Relaxed structures from a DFT study of the reaction SiH3N(CH3)2* → SiH2N(CH3)2* + H* on Si-terminated tetragonal WSi2(112) precovered with 4.0 N(CH3)2 per nm²

They can include metastable forms and reference structures, such as a clean host or a free molecule. Learned potentials proposed many of the starting structures, and made any amorphous part.

A slab (C10H30N5Si60W24), relaxed in rev-vdW-DF2 with the first 48 atoms held:
129
Lattice="12.8777 0 0 -3.2607 9.6582 0 0 0 27.5" pbc="T T F"
Si 3.079 3.092 6
Si 9.518 3.092 6
Si -0.154 6.311 6
Si 6.285 6.311 6
Si 3.051 9.531 6
Si 9.49 9.531 6
Si 5.51 2.3 6.67
Si 11.949 2.3 6.67
Si 2.276 5.519 6.67
Si 8.715 5.519 6.67
Si -0.957 8.739 6.67
Si 5.482 8.739 6.67
W 1.479 1.485 7.322
W 7.918 1.485 7.322
W 4.685 4.705 7.322
W 11.124 4.705 7.322
W 1.451 7.924 7.322
W 7.89 7.924 7.322
Si 3.887 0.671 7.973
Si 10.326 0.671 7.973
Si 0.654 3.89 7.973
Si 7.093 3.89 7.973
Si 3.86 7.109 7.973
Si 10.299 7.109 7.973
Si 3.085 3.098 8.643
Si 9.524 3.098 8.643
Si -0.148 6.317 8.643
Si 6.29 6.317 8.643
Si 3.057 9.537 8.643
Si 9.496 9.537 8.643
W 5.493 2.283 9.294
W 11.932 2.283 9.294
W 2.26 5.503 9.294
W 8.699 5.503 9.294
W -0.973 8.722 9.294
W 5.465 8.722 9.294
Si 1.462 1.468 9.946
Si 7.901 1.468 9.946
Si 4.668 4.688 9.946
Si 11.107 4.688 9.946
Si 1.435 7.907 9.946
Si 7.874 7.907 9.946
Si 3.893 0.676 10.616
Si 10.332 0.676 10.616
Si 0.66 3.896 10.616
Si 7.099 3.896 10.616
Si 3.866 7.115 10.616
Si 10.304 7.115 10.616
W 3.081 3.097 11.26
W 9.523 3.092 11.261
W -0.147 6.311 11.261
W 6.287 6.316 11.258
W 3.061 9.533 11.252
W 9.489 9.542 11.265
Si 5.5 2.308 11.889
Si 11.94 2.307 11.895
Si 2.279 5.514 11.883
Si 8.716 5.527 11.883
Si -0.96 8.743 11.887
Si 5.485 8.74 11.872
Si 7.903 1.467 12.749
Si 1.473 1.46 12.77
Si 4.66 4.666 12.803
Si 11.108 4.668 12.796
Si 1.43 7.886 12.763
Si 7.878 7.888 12.776
W 3.909 0.679 13.136
W 7.12 3.914 13.142
W 10.321 7.128 13.143
W 10.344 0.697 13.17
W 0.685 3.913 13.169
W 3.885 7.133 13.165
Si 3.015 9.473 13.837
Si 3.076 3.003 13.88
Si 9.498 3.046 13.875
Si 6.275 6.227 13.87
Si -0.177 6.252 13.861
Si 9.504 9.475 13.862
Si 5.63 8.667 14.333
Si -0.679 2.189 14.528
Si 5.815 2.153 14.505
Si 2.422 5.487 14.515
Si 8.902 5.483 14.501
Si -0.683 8.62 14.519
N 8.726 5.609 16.228
H 2.284 1.088 16.27
N 5.829 2.088 16.257
N 11.955 2.187 16.266
H -1.085 4.291 16.296
N 2.479 5.493 16.255
H 3.763 7.157 16.33
H 9.599 7.523 16.305
N -0.726 8.654 16.262
H 4.894 3.967 16.402
H 11.857 0.095 16.513
H 1.28 3.776 16.494
H 7.706 3.772 16.471
H 6.96 0.335 16.575
H -0.582 6.575 16.564
H 5.218 0.135 16.924
H 10.366 3.433 16.927
C 11.473 3.416 16.881
C 8.914 6.89 16.887
C 2.314 0.243 16.975
C 6.069 0.845 16.976
H 10.362 0.954 16.974
C 11.472 1.014 16.974
C 4.996 3.035 16.979
C 7.87 4.725 16.994
C 3.245 6.468 17.012
H 7.948 7.428 16.999
C 1.762 4.557 17.1
C -0.566 7.513 17.14
H 3.977 2.64 17.158
H 6.878 5.191 17.17
H 1.354 0.219 17.526
H 4.001 5.969 17.65
H 3.118 0.434 17.711
H 0.984 5.07 17.696
H 2.589 7.062 17.677
H 0.397 7.561 17.686
H 2.452 4.069 17.814
H -1.017 3.515 17.912
H 9.333 6.743 17.899
H -1.374 7.468 17.893
H 11.813 1.043 18.026
H 6.266 1.069 18.04
H 5.444 3.279 17.96
H 8.32 4.514 17.983
